| Formula | Symmetry | Theory | Phonon-limited resistivity at 77 K by Ziman's formula in r2SCAN, with any correction for spin-orbit coupling [μΩ cm] |
|---|---|---|---|
| Sc-Ti-Ni-Sn compound ScTiNi<sub>2</sub>Sn<sub>2</sub> | #160 | the Boltzmann equation for a metal (r²SCAN, scaled by Ziman's formula, with PBEsol's spin-orbit correction) | 6.69 |
| hafnium tantalum nitride HfTaN | #129 | the Boltzmann equation for a metal (r²SCAN, scaled by Ziman's formula, with PBEsol's spin-orbit correction) | 4.18 |
| Ca-Y-Au compound Ca<sub>2</sub>YAu<sub>3</sub> | #65 | the Boltzmann equation for a metal (r²SCAN, scaled by Ziman's formula, with PBEsol's spin-orbit correction) | 4.54 |
| La-Pt-Cu-Sn compound LaPtCuSn<sub>2</sub> | #11 | the Boltzmann equation for a metal (r²SCAN, scaled by Ziman's formula, with PBEsol's spin-orbit correction) | 4.89 |